DFT results

Ru2CoNiAl4 (100) [I4/mmm], 6.2 Å film by HISS => calculated band gap Eg 0.00 eV